Simulation summary

[PBEsol] Mg2Pd3Sn(10-10) surface (space group No. 164), 7.8 Å film: specific surface energy = 1.24 J/m^2
[LDA] BaMg5Ga2(1 0 0) surface (space group No. 71), 11.2 Å film (remark: doubtful: it includes the strain energy of another functional's geometry): specific surface energy = 0.85 J/m^2